{"formula": "NiCoGeSi", "sg": "P2₁/m", "case": "-1% (010) biaxial strain", "xc": "GGA-PBEsol", "calculated bandgap [eV]": 0.00}
{"formula": "cubic Y₂O₃", "case": "-0.5% (001) biaxial strain", "xc": "GGA-PBE", "energy relative to the unstrained structure [meV atom⁻¹]": 0.538, "direction-averaged in-plane stress σ_ip (positive for tension) [GPa]": -1.076}
{"formula": "AgNiCo₁₀", "sg": "P3m1", "xc": "EAM (force field)", "frequency of the lowest Γ-point optical mode (negative values denote imaginary frequencies) [1/cm]": 32.11}
{"formula": "Ni₃Pt₃FeMn", "sg": "P4̄m2", "case": "-1.5% (001) biaxial strain", "xc": "r²SCAN", "magnetic moment [μ_B/atom]": 1.31}